Computed values

fluorite-type LaH2 (space group Fm-3m)
functional: SCAN
formation enthalpy: -0.74 eV atom⁻¹
observed: formation enthalpy = -208 kJ/mol (298 K)

BSb (space group F-43m)
functional: r2SCANh
formation enthalpy: 0.29 eV atom⁻¹

C15 Rh2La (space group Fd-3m)
functional: LAK
formation enthalpy: -0.69 eV atom⁻¹

rock-salt BaTe (space group Fm-3m)
functional: PBE
formation enthalpy: -1.82 eV atom⁻¹
observed: formation enthalpy = -269.6 kJ/mol